Simulation summary

At the PBEsol level, BiSn₅Sb₄ (I4/mmm) shows a formation energy of -0.01 eV/atom.